First-principles data

orthorhombic HfAg2K2Te4 (C222); r²SCAN+rVV10; electrons per atom (filled shells, Te 5s): 1.8; band centre from the valence band top (filled shells, Te 5s): -10.85 eV; electrons per atom (filled shells, Te 5p): 4.7; band centre from the valence band top (filled shells, Te 5p): -2.24 eV
orthorhombic C2H2BrN3 (Pbca); r²SCAN+rVV10; electrons per atom (filled shells, Br 4p): 5.0; band centre from the valence band top (filled shells, Br 4p): -2.08 eV
tetragonal Al3PdCe (I4mm); r2SCAN meta-GGA; electrons per atom (filled shells, Ce 5d): 2.3; band centre from the Fermi level (filled shells, Ce 5d): -2.01 eV; electrons per atom (filled shells, Ce 4f): 1.1; band centre from the Fermi level (filled shells, Ce 4f): -0.31 eV; electrons per atom (filled shells, Pd 4d): 9.3; band centre from the Fermi level (filled shells, Pd 4d): -3.79 eV
SrZnOS (Pbca); r2SCAN meta-GGA; electrons per atom (filled shells, Zn 3d): 9.9; band centre from the valence band top (filled shells, Zn 3d): -5.18 eV; electrons per atom (filled shells, O 2p): 5.4; band centre from the valence band top (filled shells, O 2p): -1.94 eV; electrons per atom (filled shells, S 3p): 5.3; band centre from the valence band top (filled shells, S 3p): -1.55 eV
ZrGaAl (P-6m2); r2SCAN meta-GGA; electrons per atom (filled shells, Al 3p): 2.2; band centre from the Fermi level (filled shells, Al 3p): -3.78 eV
orthorhombic Pd4Sr3Ge4 (Immm); r2SCAN meta-GGA; electrons per atom (filled shells, Pd 4d): 9.4; band centre from the Fermi level (filled shells, Pd 4d): -3.30 eV; electrons per atom (filled shells, Ge 4s): 1.5; band centre from the Fermi level (filled shells, Ge 4s): -8.67 eV; electrons per atom (filled shells, Ge 4p): 3.2; band centre from the Fermi level (filled shells, Ge 4p): -2.67 eV
rhombohedral NaMn3C4O12 (R32); r²SCAN+U; electrons per atom (filled shells, Mn 3d): 5.1; band centre from the Fermi level (filled shells, Mn 3d): -2.91 eV; electrons per atom (filled shells, C 2p): 1.4; band centre from the Fermi level (filled shells, C 2p): -7.37 eV; electrons per atom (filled shells, O 2p): 4.8; band centre from the Fermi level (filled shells, O 2p): -4.58 eV
YRu2Sb2 (I4/mmm); r2SCAN meta-GGA; electrons per atom (filled shells, Sb 5p): 3.3; band centre from the Fermi level (filled shells, Sb 5p): -4.51 eV